Simulation summary

According to RPBE at r²SCAN's lattice, the Be_Ga–V_O center in β-gallium oxide [C2/m, #12] (charge +1, at a 4-fold site of Ga and a 3-fold site of O, Cs symmetry) has a mean Be–O distance (defect Be to 3 O neighbours) of 1.563 Å. At the TASK level, In_i point defect near the interface of a-HfO₂ on a-In₃GaZn₂O₈ (0.7 Å into the amorphous In3GaZn2O8 from interface 1, bonded to 5 O at charge +3, bonded to 1 Hf + 3 O + 1 Zn at charge +1) (remark: one site in one model; the glass itself may hold the carrier; the same calculation in HSE06 missed its lab check) shows a +3/+1 CTL referenced to the VBM of amorphous In₃GaZn₂O₈ of 1.56 eV. At the transition-state theory on HSE06-D3(BJ)//r²SCAN+rVV10 level, the reaction O-H* + SiH3Me → O-SiH2Me* + H2 (first ligand exchange) on α-cristobalite SiO2(101) with 4.9 single silanols per nm² (1.63 nm² cell) (remark: r2SCAN+rVV10 missed its lab check on barriers) shows a common logarithm of the reaction rate in s⁻¹ per open site under 1 Torr of reactant gas at 100 °C of -15.5, a common logarithm of the reaction rate in s⁻¹ per open site under 1 Torr of reactant gas at 200 °C of -11.9, a common logarithm of the reaction rate in s⁻¹ per open site under 1 Torr of reactant gas at 300 °C of -9.6, a common logarithm of the reaction rate in s⁻¹ per open site under 1 Torr of reactant gas at 400 °C of -7.9, a log10(k/s⁻¹) from the adsorbed state at 100 °C of -10.0 and a log10(k/s⁻¹) from the adsorbed state at 200 °C of -5.6. According to ωB97X-D3(BJ), the gas-phase protolysis NbCp(CO)4 + N2H4 → Nb(NH2NH)(CO)4 + CpH has a length of the newly formed Nb–N bond in the first product of 2.01 Å, a MBO(Nb–N) for the new bond in the first product of 1.11, a Hirshfeld charge q(Nb) in the first product of 0.41 e, a length of the newly formed H–C bond in the second product of 1.11 Å and a H-C Mayer BO (bond formed, product 2) of 0.92. At the DD-RSH-CAM level, K_Zr in ordered Hf₀.₅Zr₀.₅O₂ [P2₁, #4] (an ordered alloy) shows a (+/-) charge transition level above the VBM of 1.90 eV and a (+/-) charge transition level below the CBM of 4.82 eV. According to PBEsol ΔSCF on r²SCAN+rVV10 geometries, a C atom (in CH3Zn; bonded to 3 H and Zn) of reacted ZnMe2 (split into CH3Zn (on Co) and CH3 (on Co)) on bare Co(0001) (coverage 1.19 per nm²) (remark: not checked against measurements; other products may be lower; the hole is probably overscreened in this small cell; a charge-transfer final state, so the main line may lie higher) has a ΔBE C 1s + φ (ref. C bonded to 3 H and Zn in gaseous ZnMe2, φ of the adsorbate-free surface) of -1.45 eV. At the r²SCAN-D4/SMD//B3LYP-D4 level, F⁻-induced Si–N bond scission in SiF₃-NHSiH₃ (a cluster representing silicon nitride) in water (2 further explicit waters, etchant at 1 mol/L, associative path) (remark: this method missed its lab check) shows a ΔG of the reactant complex vs. separated reactants (25 °C) of 9.5 kJ/mol, a Gibbs free energy of the first transition state (Si-F bond formation) relative to the separated reactants at 25 °C of 10.9 kJ/mol, a free-energy difference at 25 °C (first intermediate, an adduct, minus separated reactants) of -50.1 kJ/mol, a ΔG of the second intermediate vs. separated reactants (adduct, 25 °C) of -15.6 kJ/mol, a free energy of the third transition state (2 hydrogen transfers) relative to the isolated reactants at 25 °C of -14.8 kJ/mol and a Gibbs free energy change for forming the third intermediate (adduct) from the isolated reactants at 25 °C of -68.5 kJ/mol. At the hybrid DFT (HSE06) level, As on N's site next to Fe on Ga's site in wurtzite GaN [P63mc] (charge 0, spin 5/2, about C3v symmetry, nucleus: N with 3 Ga at 1.94 Å and 1 Fe at 1.95 Å, 1.95 Å from the atom with the most spin, mean of 3 alike) shows an isotropic part of the nitrogen-14 hyperfine tensor of 4.42 MHz, a nitrogen-14 anisotropic hyperfine parameter (A∥ − a)/2 of 0.90 MHz, a ¹⁴N quadrupole coupling constant e²qQ/h of -1.25 MHz, an EFG asymmetry parameter η of 0.28, an atomic spin population (Voronoi partitioning) of 0.162 electrons and a PAW-sphere s spin population of the atom of 0.009 electrons. According to r²SCAN+rVV10//rev-vdW-DF2, Ni(CH3CH(CH3)NCHCHNC(CH3)CH3) adsorbed on Al-terminated Ni2Al3(10-11) (remark: the same calculation in rev-vdW-DF2 missed its lab check) has a ΔE_form (ref. Ni(s), CH₄(g), NH₃(g), H₂(g)) of 6.19 eV. According to rev-vdW-DF2, Ta(CH₃)₃Cl₂ on Al₃Ta(110) with Al termination and an Cl precoverage of 7.2 per nm² (1.4 nm² cell) (remark: the surface itself rearranges; the layer rearranges into a lower form than its reference; the layer has a lower arrangement that the search missed; may include a further rebuilding of the surface) has a smallest bond length between Cl of the adsorbate and Al of the surface of 2.54 Å, a max. Ta-C bond length (adsorbate) of 2.14 Å and a max. Ta-Cl bond length (adsorbate) of 2.44 Å. According to r²SCAN molecular dynamics, one impact of a neutral 50 eV Ar atom on rearranged a-Si₃N₄ slab with NH₂ and NH species (incident at 55° from the normal, on a line that passes 1.34 Å from H 2.4 Å below the top and 1.36 Å from N 3.0 Å below the top, slab at 0 K, at the moment of the greatest force on the projectile) (remark: one trajectory, not a mean; a learned potential made the glass) has a force felt by the impacting particle of 35.1 eV/Å, a distance r from the incident particle to the nearest Si atom of 1.62 Å, a projectile depth d below the host's uppermost atom (d < 0 above it) of 1.95 Å and a projectile kinetic energy of 20.09 eV. According to DFT (r2SCAN), an O atom (bonded to 3 In; 2.36 Å from the defect) at interstitial H (charge +1; as a hydroxyl; nearest metals In at 2.5 Å, In at 2.6 Å, In at 2.6 Å, In at 3.0 Å and In at 3.4 Å) in amorphous In2O3 (remark: not checked against measurements; a learned potential made the glass; without the cell's charged background, about 0.2 eV higher per unit of positive charge; with the core hole its sign may differ) has an initial-state O 1s binding energy relative to the average for oxygen in the defect-free film of 0.02 eV and an initial-state O 1s core-level binding energy shift relative to the same atom in the defect-free structure of 0.14 eV.